DFT results

Calculations on hexagonal CdSe(0001)A covered by MAX-phase Ti2AlN(0001) with r2SCAN+rVV10 with HSE06 band edges (remark: this method failed a lab check: a barrier's change between two metals on one substrate) yield an electron barrier height of 0.0322 eV and a hole barrier height of 1.43 eV.